Within DFT-r2SCAN, CaPd4Al6 (P-6m2) is found to have a Bader volume averaged over Ca sites of 13.9 Å³, a Bader volume averaged over Pd sites of 29.1 Å³ and a Bader volume averaged over Al sites of 9.0 Å³.
Sb2Te3 (C2/m) was studied in r2SCAN+rVV10, where its Bader volume averaged over Sb sites equals 26.4 Å³ and its Bader volume averaged over Te sites equals 37.9 Å³.
SiAsPo3 (R-3) was studied in r2SCAN+rVV10, where its Bader volume averaged over As sites equals 22.9 Å³, its Bader volume averaged over Si sites equals 19.4 Å³ and its Bader volume averaged over Po sites equals 38.7 Å³.
Within DFT-r2SCAN, Nb6Mo5Pt (Immm) is found to have a Bader volume averaged over Nb sites of 14.6 Å³, a Bader volume averaged over Mo sites of 18.0 Å³ and a Bader volume averaged over Pt sites of 22.1 Å³.